First-principles data

Q: What does DFT-PBE give for orthorhombic SrCuO2 (-0.5% (001) biaxial strain)?
A: The d_max from O to its first coordination shell is 2.003 Å.

Task: estimate the DFT (LDA) result for a sheet of Cs2S.
Answer: electron affinity χ 1.2 eV